DFT results

Formula	Space group	Case	Method	Remark	Result
AlN	P63mc	ordered alloy with Ga on 1 of 6 Al sites, wurtzite structure, neutral Al5GaN6 cell of symmetry P31m, in tension along [0001], other stresses relaxed	r2SCAN meta-GGA	-	strain energy (at 1% tensile strain) 1.1 meV/atom; strain energy (at 2.5% tensile strain) 7.4 meV/atom; strain energy (at 5% tensile strain) 29.6 meV/atom; strain energy (at 7.5% tensile strain) 66.1 meV/atom; strain energy (at 10% tensile strain) 115.1 meV/atom; strain energy (at 12.5% tensile strain) 174.0 meV/atom
Si	Fd-3m	in shear on (001) along [100], other stresses relaxed	r2SCAN meta-GGA	-	strain energy (at 21% shear strain) 204.9 meV/atom
tantalum	Im-3m	tensile axis ∥ [111], all other σ_ij = 0	r2SCAN meta-GGA	the structure may change to another form before the highest stress; past the first instability in r2SCAN	strain energy (at 37.5% tensile strain) 721.1 meV/atom; strain energy (at 40% tensile strain) 791.4 meV/atom; strain energy (at 42.5% tensile strain) 858.8 meV/atom
nickel monosilicide	Pnma	MnP-type, b < a < c, uniaxial compression along [001], all other stress components relaxed	r2SCAN meta-GGA	-	strain energy (at 0.8% compressive strain) 0.4 meV/atom; strain energy (at 2% compressive strain) 2.5 meV/atom; strain energy (at 4% compressive strain) 9.4 meV/atom; strain energy (at 6% compressive strain) 20.7 meV/atom; strain energy (at 8% compressive strain) 35.4 meV/atom; strain energy (at 9% compressive strain) 43.2 meV/atom
silicon carbide	F-43m	tensile axis ∥ [111], all other σ_ij = 0	r2SCAN meta-GGA	-	strain energy (at 15% tensile strain) 299.9 meV/atom; strain energy (at 17.5% tensile strain) 375.8 meV/atom
C	P63/mmc	graphitic structure, in shear on (0001) along [1-100], other stresses relaxed	r2SCAN+rVV10	past the peak, where the crystal may have given way	strain energy (at 7% shear strain) 0.5 meV/atom